1. hexagonal lanthanum sesquioxide, bismuth-for-lanthanum substitution, total spin moment of 0 μB in the 0 charge state and 1 μB in the -1 charge state, with a metastable structure in the 0 charge state: r2SCAN + one-dimensional multiphonon theory with HSE06 coupling (remark: one charge is never the lowest (negative U); from an extrapolated curve; other routes probably dominate; such values missed their lab check badly, and real capture can be far faster) direct non-radiative multiphonon capture cross-section for electrons at 300 K, defect initially in charge state 0 2e-17 cm²
2. wurtzite beryllium monoxide (P6$_3$mc, No. 186), beryllium monovacancy, N↑ − N↓ equivalent to 2 μB at q = 0 and 1 μB at q = -1: r2SCAN + one-dimensional multiphonon theory with HSE06 coupling (remark: the carrier changes its orbital on the way; from an extrapolated curve; such values missed their lab check badly, and real capture can be far faster) direct multiphonon hole capture cross-section at 300 K, charge state -1 1.7e-14 cm²
3. tetragonal strontium titanium trioxide (I4/mcm, No. 140), vanadium-for-titanium substitution, N↑ − N↓ equivalent to 0 μB at q = +1 and 1 μB at q = 0: HISS + one-dimensional multiphonon theory with HSE06 coupling (remark: the carrier changes its orbital on the way; depends on the cell's size; may include a distortion of the host itself; from an extrapolated curve; such values missed their lab check badly, and real capture can be far faster) direct non-radiative multiphonon capture cross-section for electrons at 300 K, defect initially in charge state +1 1.2e-15 cm²
4. diamond cubic Si (Fd-3m), Bi on Si's site next to interstitial C, net spin 1 μB at charge 0 and 0 μB at charge -1: r2SCAN + one-dimensional multiphonon theory with HSE06 coupling (remark: from an extrapolated curve; other routes probably dominate; such values missed their lab check badly, and real capture can be far faster) direct multiphonon hole capture cross-section at 300 K, charge state -1 1.9e-21 cm²